DFT results

[r2SCAN+rVV10] ZrTaS4 in C2/m: bare Drude plasma energy = 3.43 eV, lowest principal unscreened plasma frequency = 1.09 eV, first (lowest) plasmon energy = 1.28 eV, photon-energy span of the clear window above the plasmon = 0.22 eV, total solar absorptance of an opaque surface = 63 %, visible light transmittance of a 10 nm film = 40 %
[r2SCAN meta-GGA] CeScSi-type GdGeTi: bare Drude plasma energy = 2.57 eV, lowest principal unscreened plasma frequency = 1.70 eV, first (lowest) plasmon energy = 15.45 eV, total solar absorptance of an opaque surface = 53 %, visible light transmittance of a 10 nm film = 28 %, width of the hyperbolic frequency range = 0.00 eV
[r2SCAN meta-GGA] GaMg14Zn in P-6m2: bare Drude plasma energy = 5.77 eV, lowest principal unscreened plasma frequency = 5.60 eV, first (lowest) plasmon energy = 11.30 eV, −Re(ε)/Im(ε) at a wavelength of 633 nm = 2.6, total solar absorptance of an opaque surface = 12 %, visible light transmittance of a 10 nm film = 19 %
[r2SCAN meta-GGA] GaMg3Sn4Sr2 in P-4m2: bare Drude plasma energy = 4.39 eV, lowest principal unscreened plasma frequency = 0.55 eV, first (lowest) plasmon energy = 11.80 eV, total solar absorptance of an opaque surface = 43 %, visible light transmittance of a 10 nm film = 21 %, width of the hyperbolic frequency range = 0.73 eV
[r2SCAN meta-GGA] Al5Pd6Ti in Immm: bare Drude plasma energy = 4.07 eV, lowest principal unscreened plasma frequency = 3.10 eV, first (lowest) plasmon energy = 16.96 eV, −Re(ε)/Im(ε) at a wavelength of 633 nm = 0.57, total solar absorptance of an opaque surface = 37 %, visible light transmittance of a 10 nm film = 31 %
[r2SCAN meta-GGA] AuGeOSc4 in Cmcm: bare Drude plasma energy = 1.81 eV, lowest principal unscreened plasma frequency = 1.19 eV, first (lowest) plasmon energy = 13.89 eV, total solar absorptance of an opaque surface = 49 %, visible light transmittance of a 10 nm film = 31 %, width of the hyperbolic frequency range = 0.00 eV
[r2SCAN meta-GGA] Ag2Au9Cu in P4/mmm: bare Drude plasma energy = 7.83 eV, lowest principal unscreened plasma frequency = 7.71 eV, −Re(ε)/Im(ε) at a wavelength of 633 nm = 4.0, total solar absorptance of an opaque surface = 20 %, visible light transmittance of a 10 nm film = 55 %, width of the hyperbolic frequency range = 0.00 eV
[r2SCAN meta-GGA] As2SiTi3Zr3 in P-62m: bare Drude plasma energy = 1.85 eV, first (lowest) plasmon energy = 18.64 eV, −Re(ε)/Im(ε) at a wavelength of 633 nm = 0.29, total solar absorptance of an opaque surface = 43 %, visible light transmittance of a 10 nm film = 27 %, width of the hyperbolic frequency range = 0.00 eV